DFT results

compound & symmetry & method & result \\
\hline
ScTiSi & P4/nmm, no. 129 & r2SCAN meta-GGA & largest atomic moment 0.61 μB; magnetisation 0.11 T; size of the spin polarisation at Fermi level 39 %; lead of parallel spins over the best other order 3 meV per magnetic atom \\
Ti$_{2}$O$_{3}$ & Immm, no. 71 & r²SCAN+U+rVV10 & largest atomic moment 0.63 μB; magnetisation 0.00 T \\